Calculations on SrCu4Sb2 (space group R-3m) with r2SCAN yield a formation energy of -0.30 eV/atom.
With SCAN+rVV10, we obtain for Ti6PdSn (space group No. 200) a formation energy of -0.42 eV/atom.
With PET-OMat-S (machine-learned potential), we obtain for ZnYSn2 (space group No. 139) a formation energy of -0.44 eV/atom.
With AM05, we obtain for Sr2Zn4AlInSi2 (space group No. 5) a formation energy of -0.29 eV/atom.
With HSE06, we obtain for Y3Ru2Ni (space group No. 123) (remark: doubtful: it includes the strain energy of another functional's geometry) a formation energy of -0.47 eV/atom.
With PBEsol, we obtain for V2PdN (space group No. 160) a formation energy of -0.84 eV/atom.
With AM05, we obtain for Hf4GeSn3 (space group P-43m) (remark: doubtful: it includes the strain energy of another functional's geometry) a formation energy of 0.75 eV/atom.
Calculations on GaBiCl6 (space group No. 149) with rVV10 yield a formation energy of -1.18 eV/atom.
With SOGGA, we obtain for HfW5Ga2 (space group No. 115) a formation energy of -0.01 eV/atom.
With PET-OMAD-S (machine-learned potential), we obtain for Cd2Zn2S3Te (space group No. 156) a formation energy of -0.55 eV/atom.
Calculations on Cs2AgAs (space group No. 63) with LDA (remark: doubtful: it includes the strain energy of another functional's geometry) yield a formation energy of -0.39 eV/atom.
With HSE06, we obtain for HfZrS2Se2 (space group No. 12) (remark: doubtful: it includes the strain energy of another functional's geometry) a formation energy of -1.64 eV/atom.